Computed values

Task: estimate the rev-vdW-DF2 result for ditungsten nitride (P63/mmc, no. 194) (along: 0 0 1).
Answer: theoretical tensile strength 51.6 GPa and critical strain at the ideal tensile strength 20 %